With LDA, we obtain for Sr$_3$Bi$_2$Te$_6$ in R$\bar{3}$m a hole effective mass m$_h$* harmonically averaged over directions of 0.792 m₀. Calculations on Lu2ScNbO7 in Cm with PBEsol yield a hole effective mass m$_h$* harmonically averaged over directions of 1.757 m₀. With rev-vdW-DF2, we obtain for AlBN2 in Pmma (remark: doubtful) a hole effective mass m$_h$* harmonically averaged over directions of 1.842 m₀. Calculations on Ag$_2$CaCl$_4$ in C2/m with MGGAC (remark: doubtful) yield a hole effective mass m$_h$* harmonically averaged over directions of 1.606 m₀. With rVV10, we obtain for C$_8$H$_{12}$S$_4$ in P$\bar{1}$ (under an applied pressure of 0.5 GPa) a hole effective mass m$_h$* harmonically averaged over directions of 1.958 m₀. With LDA, we obtain for BeSe in P$\bar{3}$m1 a hole effective mass m$_h$* harmonically averaged over directions of 0.452 m₀. Calculations on C6H5NO3 in P21/m (at 2 GPa) with LDA yield a hole effective mass m$_h$* harmonically averaged over directions of 2.119 m₀. Calculations on CsH in Pm$\bar{3}$m (+3% biaxial strain parallel to (111), zero out-of-plane strain) with r2SCAN yield a hole effective mass m$_h$* harmonically averaged over directions of 0.545 m₀, a strain-induced change in total energy of 4.075 meV/atom and an average of the two in-plane principal stresses (tension taken as positive) of 0.802 GPa. Calculations on ThOI2 in R3m with MS0 yield a hole effective mass m$_h$* harmonically averaged over directions of 0.533 m₀. Calculations on HfZrSeO$_5$ in Pm (under uniaxial strain of -1.5% in the [010] direction) with r2SCAN+D3(BJ) (remark: doubtful) yield a hole effective mass m$_h$* harmonically averaged over directions of 0.577 m₀. Calculations on ZrSnPtS$_6$ in P3m1 (+1% biaxial strain parallel to (0001), zero out-of-plane strain) with MVS yield a hole effective mass m$_h$* harmonically averaged over directions of 1.982 m₀. With r2SCAN, we obtain for K$_2$NaSbO$_4$ in I$\bar{4}$ (remark: doubtful) a hole effective mass m$_h$* harmonically averaged over directions of 7.734 m₀. With r2SCAN, we obtain for CsRbNaYCl$_6$ in F$\bar{4}$3m ((001) plane strained biaxially by -0.8%) (remark: doubtful) a hole effective mass m$_h$* harmonically averaged over directions of 1.755 m₀. Calculations on Pb$_2$CN$_2$Cl$_2$ in C2/m with r2SCAN yield a hole effective mass m$_h$* harmonically averaged over directions of 0.650 m₀, a Hill-averaged shear modulus G$_H$ of 15.04 GPa, a Young's modulus E in the Hill approximation of 40.08 GPa, a ν$_{VRH}$ of 0.332 and a longitudinal sound speed in the polycrystalline material of 3.213 km/s. Calculations on PdPtSe$_2$O$_6$ in P$\bar{1}$ (under uniaxial strain of -1% in the [001] direction) with LDA yield a hole effective mass m$_h$* harmonically averaged over directions of 2.337 m₀. With rev-vdW-DF2, we obtain for BiS2 in C2/m (+1.6% uniaxial strain along [001], other dimensions held) a hole effective mass m$_h$* harmonically averaged over directions of 0.318 m₀, a strain-induced change in total energy of 0.896 meV/atom and a uniaxial normal stress (compression negative) of 0.831 GPa. Calculations on Sr2Nb2O7 in Cmc21 (-4.5% biaxial strain in the (001) plane, other dimensions held) with r2SCAN (remark: doubtful) yield a hole effective mass m$_h$* harmonically averaged over directions of 2.308 m₀. Calculations on Sb$_2$O$_3$ in P2$_1$/m (under an applied pressure of 4 GPa) with rev-vdW-DF2 (remark: doubtful) yield a hole effective mass m$_h$* harmonically averaged over directions of 1.130 m₀. With MGGAC, we obtain for reidite (ZrSiO$_4$) in I4$_1$/a a hole effective mass m$_h$* harmonically averaged over directions of 1.590 m₀. With r2SCAN, we obtain for TiGa2F8 in C2/m a hole effective mass m$_h$* harmonically averaged over directions of 1.264 m₀. With PBEsol+D3(BJ), we obtain for SrHgS$_2$O$_8$ in R$\bar{3}$ (remark: doubtful) a hole effective mass m$_h$* harmonically averaged over directions of 3.056 m₀. Calculations on C20H12As4S4 in C2/c with PBEsol+D3(BJ) yield a hole effective mass m$_h$* harmonically averaged over directions of 3.428 m₀. Calculations on C$_{14}$H$_{10}$In$_2$Cl$_4$O$_4$ in P$\bar{1}$ with LDA (remark: doubtful) yield a hole effective mass m$_h$* harmonically averaged over directions of 4.438 m₀. Calculations on SrSiCl6 in Fm-3m with HSE06 (remark: doubtful) yield a hole effective mass m$_h$* harmonically averaged over directions of 2.151 m₀.